DFT results

Q: What does r2SCAN on HSE06 geometries give for the C<sub>i</sub> defect in m-hafnium oxide (charge +3, spin 1/2, about C1 symmetry, nucleus: C with 3 O at 1.35 to 1.39 Å and 3 Hf at 2.62 to 2.74 Å, part of the defect and with the most spin) (remark: this charge is never the stable one)?
A: The Voronoi spin population of the atom is 0.602 electrons.

Q: What does ωB97M-V//ωB97X-D3(BJ) give for the gas-phase reaction e + VO(NH<sub>2</sub>)<sub>3</sub> → V(NH<sub>2</sub>)<sub>3</sub> + O⁺ + 2e (remark: not checked against measurements; unsure, as CCSD(T) disagrees)?
A: The thermochemical onset at 0 K is 19.69 eV.

Task: estimate the DFT-r2SCAN result for a Zn atom (bonded to 4 O; 3.50 Å from the defect) at an O vacancy (charge +2; the missing O was bonded to 3 In and 1 Zn; nearest metals In at 2.1 Å, In at 2.2 Å, Zn at 2.4 Å, In at 2.8 Å and Zn at 3.5 Å) in amorphous In-Ga-Zn oxide (In:Ga:Zn = 1:1:2) (remark: not checked against measurements; a learned potential made the glass; includes a lasting rearrangement of the glass; without the cell's charged background, about 0.2 eV higher per unit of positive charge; with the core hole its sign may differ).
Answer: Zn 1s binding energy shift without final-state effects, relative to the Zn average in the defect-free film 0.53 eV and defect-induced initial-state shift in the Zn 1s binding energy of the same atom -0.27 eV

Task: estimate the HSE06-D3(BJ) on r2SCAN+rVV10 geometries result for a 5-layer stack of WS2 in AbA CaC AbA BcB CbC stacking (sites lettered from the bottom, anions in capitals) (remark: not checked against measurements).
Answer: dipole potential step (upper vacuum relative to lower vacuum) -50.8 mV and 2D sheet polarization normal to the plane (positive toward the top) -0.450 pC/m

Task: estimate the DFT-r2SCAN result for F at the [0001]-tilt Σ7 (21-30) symmetric grain boundary in hcp Ru (1.64 solute atoms per nm²) (remark: this method missed its lab check).
Answer: min. E<sub>seg</sub>, E(most stable segregation site) − E(most stable site in bulk Ru) -2.15 eV

Task: estimate the DFT-r2SCAN result for F on O's site next to Zn on In's site in bixbyite In2O3 in Ia-3 (charge 0, on the In site with 6 O at 2.13 to 2.23 Å).
Answer: mean QTAIM charge q(O) of 2 atoms 2.2 Å from the centre of the defect -1.28 e, Bader partial charge q on one oxygen atom lying 2.4 Å from the defect center -1.28 e, Bader partial charge q on one oxygen atom lying 2.7 Å from the defect center -1.28 e, mean QTAIM charge q(In) of 2 atoms 2.7 Å from the centre of the defect 1.95 e, Bader partial charge q on one indium atom lying 3.1 Å from the defect center 1.96 e and Bader partial charge q on one oxygen atom lying 3.1 Å from the defect center -1.28 e

Task: estimate the r2SCAN+rVV10 result for the band of the bend of SiH bonded to two Cl and O (mixed with the skeletal bend at SiH bonded to two Cl and O; the higher in wavenumber of 2 such; one mode per cell) at the reacting site before the step O-SiHCl2* + H2O → O-SiHCl(OH)* + HCl (earlier: SiHCl3 binds at O-H and loses Cl as HCl) on amorphous SiO<sub>2</sub> surface with 4.1 OH groups per nm² (1.5 nm² cell) (remark: one small patch, and a learned potential made the glass).
Answer: relative weight of the specified vibration in the band 61 %

Task: estimate the r2SCAN on r2SCAN+rVV10 geometries result for a surface Si atom (bonded to F and 2 Si, and to C of the adsorbate; 1.4 Å below the adsorbate-free surface's top heavy atom) beside reacted acetic acid (inserted into a surface Si-Si bond) on Si(100)-(2×1), with one F on each dimer atom (coverage 0.85 per nm²) (remark: other products may be lower).
Answer: Bader effective charge of silicon in the ground state 1.44 e and net Bader charge of the core-ionized silicon atom, core-hole charge included 0.40 e